Computed values

At the LC-ωPBE-D3(BJ)/SMD//B3LYP-D4 with no outer waters level, the aqueous-phase complexation reaction Ru(OH)$_4$(H$_2$O)$_2$ + C$_5$H$_8$O$_2$ ⇌ Ru(C$_5$H$_7$O$_2$)(OH)$_3$(H$_2$O) + 2 H$_2$O (ligand, in any protonation state: acetylacetonate) (remark: not checked against measurements, and ωB97M-V/SMD's mean absolute error on binding constants is 9.3 log units) shows a log K$_{eq}$ at 25 °C of 7.2.
According to ωB97M-V/C-PCM//B3LYP-D4 with no outer waters, the aqueous-phase complexation reaction Hf(OH)$_4$(H$_2$O)$_2$ + C$_5$H$_9$NO$_4$ ⇌ Hf(C$_5$H$_7$NO$_4$)(OH)$_2$(H$_2$O)$_2$ + 2 H$_2$O (ligand, in any protonation state: L-glutamate) (remark: not checked against measurements, and ωB97M-V/SMD's mean absolute error on binding constants is 9.3 log units) has a log K$_{eq}$ at 25 °C of 11.7.
According to ωB97M-V/SMD//B3LYP-D4 with 12 explicit outer waters, the aqueous-phase complexation reaction Mo(OH)$_4$(H$_2$O)$_2$ + C$_3$H$_4$O$_4$ ⇌ MoO(C$_3$H$_2$O$_4$)(H$_2$O)$_3$ + 2 H$_2$O (ligand, in any protonation state: malonate) (remark: not checked against measurements, and ωB97M-V/SMD's mean absolute error on binding constants is 2.5 log units) has a log K$_{eq}$ at 25 °C of 7.0 and a standard Gibbs energy of reaction (Δ$_r$G°) at 25 °C of -40.2 kJ mol⁻¹.
According to r²SCAN-D4/SMD//B3LYP-D4 with no outer waters, the reaction of [Zr(OH)$_2$(H$_2$O)$_6$]²⁺ with C$_2$H$_4$O$_2$ in water to give [Zr(C$_2$H$_3$O$_2$)(OH)(H$_2$O)$_5$]²⁺ and 2 H$_2$O (ligand, in any protonation state: acetate) (remark: not checked against measurements, and ωB97M-V/SMD's mean absolute error on binding constants is 9.3 log units) has a log K$_{eq}$ at 25 °C of 4.5.
At the r²SCAN-D4/SMD//B3LYP-D4 with no outer waters level, the aqueous ligand substitution [MoO(OH)$_3$(H$_2$O)] + C$_2$H$_8$O$_7$P$_2$ → [MoO(C$_2$H$_6$O$_7$P$_2$)(OH)(H$_2$O)$_2$] + H$_2$O (ligand, in any protonation state: 1-hydroxyethane-1,1-diphosphonate) (remark: not checked against measurements, and ωB97M-V/SMD's mean absolute error on binding constants is 9.3 log units) shows a log K$_{eq}$ at 25 °C of 8.7.
According to ωB97M-V/SMD//B3LYP-D4 with no outer waters, the aqueous ligand substitution [Ru(OH)$_4$(H$_2$O)$_2$] + H$_3$PO$_4$ → [Ru(H$_2$PO$_4$)(OH)$_3$(H$_2$O)$_2$] + H$_2$O (ligand, in any protonation state: phosphate) (remark: not checked against measurements, and ωB97M-V/SMD's mean absolute error on binding constants is 9.3 log units) has a log K$_{eq}$ at 25 °C of 8.7 and a standard Gibbs energy of reaction (Δ$_r$G°) at 25 °C of -49.4 kJ mol⁻¹.
According to LC-ωPBE-D3(BJ)/SMD//B3LYP-D4 with no outer waters, the aqueous equilibrium [WO4]²⁻ + C6H6O ⇌ [WO3(C6H5O)(OH)]²⁻ (ligand, in any protonation state: phenolate) (remark: not checked against measurements, and ωB97M-V/SMD's mean absolute error on binding constants is 9.3 log units) has a log K$_{eq}$ at 25 °C of -6.1.
At the r²SCAN-D4/SMD//B3LYP-D4 with 12 explicit outer waters level, the aqueous equilibrium [B(OH)4]⁻ + C6H8O7 ⇌ [B(C6H5O7)(OH)]⁻ + 3 H2O (ligand, in any protonation state: citrate) (remark: not checked against measurements, and ωB97M-V/SMD's mean absolute error on binding constants is 2.5 log units) shows a log K$_{eq}$ at 25 °C of 5.1.